DFT-PBEsol gives MgPSe2Br (C2/m, #12) a theoretical smallest direct gap of 0.873 eV.
DSH predicts that Cs5AgBr4 (I4/mmm) has a theoretical smallest direct gap of 2.764 eV.